DFT results

With MACE-MPA-0 (machine-learned potential), we obtain for Co2AlSi (Fm-3m, cubic) (biaxially strained by +1.6% in the (110) plane, cell otherwise fixed) an energy relative to the unstrained cell of 8.712 meV/atom and a mean in-plane stress, positive in tension of 7.611 GPa.
With Stillinger-Weber (force field), we obtain for CdHgZn2Se4 (Cm) (+2% uniaxial strain along [100]) an energy relative to the unstrained cell of 2.396 meV/atom and a uniaxial stress, positive in tension of 1.530 GPa.
Calculations on Hf4TaW3Si4 (I-42m, tetragonal) ((001) plane strained biaxially by -2.25%) with DFT (PBEsol) yield an energy relative to the unstrained cell of 23.34 meV/atom and a mean in-plane stress, positive in tension of -10.58 GPa.
With r2SCAN meta-GGA, we obtain for Na3MoO3F3 (R3, rhombohedral) (biaxially strained by -4.5% in the (0001) plane, cell otherwise fixed) an energy relative to the unstrained cell of 25.47 meV/atom and a mean in-plane stress, positive in tension of -7.746 GPa.
With r2SCAN+SOC, we obtain for Ba2Au4ZnGaIn2 (C222, orthorhombic) ((001) plane strained biaxially by +2%) an energy relative to the unstrained cell of 3.325 meV/atom and a mean in-plane stress, positive in tension of 1.080 GPa.
With SevenNet-0 (machine-learned potential), we obtain for SnSiC (P-3m1, trigonal) (uniaxially strained by +1.5% along [1-100]) an energy relative to the unstrained cell of 0.708 meV/atom and a uniaxial stress, positive in tension of 0.748 GPa.
Calculations on Mg2SiO4 (Fd-3m) (-1.5% uniaxial strain along [111]) with DFT (PBEsol) yield an energy relative to the unstrained cell of 2.215 meV/atom and a uniaxial stress, positive in tension of -4.714 GPa.
With DFT (PBEsol), we obtain for PbCdSn2Se4 (Pmmm, orthorhombic) (under +3.38% shear between [100] and [010]) an energy relative to the unstrained cell of 1.234 meV/atom and a shear stress of 0.482 GPa.
With DFT (PBEsol), we obtain for Cu2CdGeSe3Te (Cm, monoclinic) (uniaxially strained by -0.5% along [010]) an energy relative to the unstrained cell of 0.109 meV/atom and a uniaxial stress, positive in tension of -0.311 GPa.
Calculations on Ca2YS3 (P-3m1, trigonal) (uniaxially strained by -3% along [0001]) with PET-OMat-S (machine-learned potential) yield an energy relative to the unstrained cell of 5.774 meV/atom and a uniaxial stress, positive in tension of -2.698 GPa.
With MACE-MPA-0 (machine-learned potential), we obtain for In3NAsSb (P3m1, trigonal) (uniaxially strained by -0.5% along [1-100]) an energy relative to the unstrained cell of 0.079 meV/atom and a uniaxial stress, positive in tension of -0.196 GPa.
With r2SCAN+D3(BJ), we obtain for AtCl3 (Cmc2_1, orthorhombic) (under +3.6% shear between [100] and [001]) an energy relative to the unstrained cell of 0.535 meV/atom and a shear stress of 0.152 GPa.
Calculations on InGaZnO4 (R3m, rhombohedral) ((0001) plane strained biaxially by -1%) with PET-OMat-S (machine-learned potential) yield an energy relative to the unstrained cell of 1.970 meV/atom and a mean in-plane stress, positive in tension of -2.607 GPa.
With r2SCAN meta-GGA, we obtain for BaHfP2O8 (P-3m1) (+1.5% biaxial strain in the (0001) plane, other dimensions held) an energy relative to the unstrained cell of 5.314 meV/atom and a mean in-plane stress, positive in tension of 3.671 GPa.
With r2SCAN meta-GGA, we obtain for In3Al2N2P3 (R3m, rhombohedral) (uniaxially strained by +1.2% along [1-100]) an energy relative to the unstrained cell of 0.892 meV/atom and a uniaxial stress, positive in tension of 1.373 GPa.
With BKS (force field), we obtain for α-cristobalite SiO2 (P41212) (-1% biaxial strain in the (100) plane) an energy relative to the unstrained cell of 0.488 meV/atom and a mean in-plane stress, positive in tension of -0.626 GPa.
With SevenNet-l3i5 (machine-learned potential), we obtain for Ba2CuO2F (R-3m, rhombohedral) ((0001) plane strained biaxially by +2%) an energy relative to the unstrained cell of 3.072 meV/atom and a mean in-plane stress, positive in tension of 1.046 GPa.
With r2SCAN meta-GGA, we obtain for α-Ga2O3 (uniaxially strained by +1.5% along [1-100]) an energy relative to the unstrained cell of 1.974 meV/atom and a uniaxial stress, positive in tension of 4.329 GPa.
Calculations on BaMg2O3 (Immm) (+1.6% biaxial strain in the (100) plane) with PET-OMat-S (machine-learned potential) yield an energy relative to the unstrained cell of 3.321 meV/atom and a mean in-plane stress, positive in tension of 2.364 GPa.
With PET-OMAD-S+D3(BJ) (machine-learned potential), we obtain for 1T-SnS2 (under +2.25% shear between [0001] and [11-20]) (remark: doubtful: it relaxed to a cell whose proportions differ from the given one's by over 8%) an energy relative to the unstrained cell of 0.542 meV/atom and a shear stress of 0.364 GPa.
With PET-OMat-S (machine-learned potential), we obtain for Na2SiSeO6 (R3, rhombohedral) ((11-20) plane strained biaxially by +1.5%) an energy relative to the unstrained cell of 2.740 meV/atom and a mean in-plane stress, positive in tension of 2.612 GPa.
With GFN1-xTB (tight binding), we obtain for AlB3N4 (P-43m) (-1.5% uniaxial strain along [110]) an energy relative to the unstrained cell of 2.470 meV/atom and a uniaxial stress, positive in tension of -7.369 GPa.
With Tersoff (force field), we obtain for ordered Si0.4375Ge0.5625 (P3m1, trigonal) (uniaxially strained by +1.6% along [0001]) an energy relative to the unstrained cell of 2.721 meV/atom and a uniaxial stress, positive in tension of 2.533 GPa.
With DFT-LDA, we obtain for Mg2CdO3 (P-3m1, trigonal) (biaxially strained by +1.6% in the (10-10) plane, cell otherwise fixed) an energy relative to the unstrained cell of 6.271 meV/atom and a mean in-plane stress, positive in tension of 5.851 GPa.